Calculated properties

| Crystal | Symmetry | Method | Static refractive index n(0) | High-frequency dielectric constant | Real part of the complex refractive index at 589 nm | Birefringence Δn at long wavelengths | Birefringence Δn at 589 nm | V-number |
|---|---|---|---|---|---|---|---|---|
| potassium calcium bismuth oxide (K3Ca2BiO6) | C2/m, monoclinic | r2SCAN shifted to the HSE06 gap | 1.86 | 3.47 | 1.92 | 0.063 | 0.076 | 18 |